Computed values

When the initial uptake of tricarbonyl(trimethylenemethane)ruthenium after the inhibitor butanethiol (100 Pa; a full layer wherever it stays) on clean TiN(100) vs. a-SiO2 with 4.1 OH/nm² (p_precursor = 10 Pa) is calculated with transition-state theory on optB88-vdW//r2SCAN+rVV10 (no better than guessing on published processes) (remark: r2SCAN+rVV10 missed its lab check on sticking probabilities; first steps on ideal surfaces, not a film's selectivity; one patch of a glass that a learned potential made; the limits are for a further step that takes 1 s or no time; the reference surface relaxed to a lower form; the slab has a lower form; this approach missed its lab check on selectivity; uptake on TiN(100) may be too low), the lower bound of log10 of the TiN(100)-to-SiO2 uptake-rate ratio at 250 °C is -47.2, the lower bound of log10 of the TiN(100)-to-SiO2 uptake-rate ratio at 350 °C is -39.7, the upper limit of log10 of the uptake rate on TiN(100) over that on SiO2 at 250 °C is -45.0 and the upper limit of log10 of the uptake rate on TiN(100) over that on SiO2 at 350 °C is -35.8.